Simulation summary

When CoNi3Ge2Si2 (space group Pm) (under biaxial strain of +1.5% in the (001) plane) is calculated with PET-OMat-S (machine-learned potential), the total energy per atom referenced to zero strain is 4.008 meV per atom and the average in-plane stress (tensile positive) is 3.234 GPa.
When In2Al2PAs3 (space group Cm) ([010] axis strained by -2.4%, remaining dimensions unchanged) is calculated with PET-OMAD-S (machine-learned potential), the total energy per atom referenced to zero strain is 5.023 meV per atom and the uniaxial stress (tension positive) is -2.771 GPa.
When a two-dimensional crystal of GeSb2Se4 (uniaxial ΔL/L0 = -2% along the in-plane direction orthogonal to a shortest lattice vector) is calculated with rev-vdW-DF2, the total energy per atom referenced to zero strain is 2.203 meV per atom and the σ2D (uniaxial, tensile positive) is -1.783 N/m.
When Sn2GeSi (space group Pmm2) (biaxially strained by +1.5% in the (100) plane, cell otherwise fixed) is calculated with PET-OMAD-S (machine-learned potential), the total energy per atom referenced to zero strain is 4.518 meV per atom and the average in-plane stress (tensile positive) is 1.714 GPa.
We ran rigid-ion Morse (force field) on BST 50/50 (BaSrTi2O6) (space group P4mm) (biaxially strained by +2% in the (110) plane, cell otherwise fixed) (remark: doubtful) and found that its total energy per atom referenced to zero strain is 11.80 meV per atom and its average in-plane stress (tensile positive) is 7.239 GPa.
We ran EAM (force field) on CoPtPdNi (space group Cmmm) (+1.5% uniaxial strain along [001], other dimensions held) and found that its total energy per atom referenced to zero strain is 2.703 meV per atom and its uniaxial stress (tension positive) is 4.395 GPa.
We ran MACE-MPA-0 (machine-learned potential) on Ba2La2MnO6 (space group I4/mmm) ([110] axis strained by -1.5%, remaining dimensions unchanged) and found that its total energy per atom referenced to zero strain is 1.778 meV per atom and its uniaxial stress (tension positive) is -2.211 GPa.
When Ti2SiGe (space group Pmmm) (under biaxial strain of +3% in the (001) plane) is calculated with GGA-PBE (remark: doubtful), the total energy per atom referenced to zero strain is 15.74 meV per atom.
When Cd2SSe (space group P3m1) (under biaxial strain of +2.25% in the (11-20) plane) is calculated with Stillinger-Weber (force field), the total energy per atom referenced to zero strain is 9.705 meV per atom and the average in-plane stress (tensile positive) is 2.575 GPa.
We ran PBE+D3 on Cs4SnPI3 (space group P-6m2) ([0001] axis strained by +1.5%, remaining dimensions unchanged) (remark: doubtful) and found that its total energy per atom referenced to zero strain is 1.844 meV per atom.
When Ge4SSe2Te (space group Pm) ([100] axis strained by +1.5%, remaining dimensions unchanged) is calculated with r2SCAN+rVV10, the total energy per atom referenced to zero strain is 0.431 meV per atom and the uniaxial stress (tension positive) is 0.505 GPa.
We ran GGA-PBE on CdGeS2 (space group I4/mcm) (+3.6% biaxial strain in the (001) plane, other dimensions held) (remark: doubtful: it includes the strain energy of another functional's geometry) and found that its total energy per atom referenced to zero strain is -11.38 meV per atom.